4H-SiC [P63mc], As on Si's site next to Cl on C's site, 4H polytype, charge 0, on the Si site with 4 C at 1.89 to 1.90 Å and the C site with 4 Si at 1.88 to 1.90 Å | r2SCAN (remark: such values missed their lab check; the frozen core may make Si's shifts 10 to 20% too large) | initial-state Si 2p binding-energy shift from the perfect crystal (mean over 2 atoms 2.9 Å from the defect's centre): 0.96 eV | initial-state Si 2p binding-energy shift from the perfect crystal (one atom 3.3 Å from the defect's centre): -0.61 eV | initial-state Si 2p binding-energy shift from the perfect crystal (mean over 3 atoms 3.6 Å from the defect's centre): 0.12 eV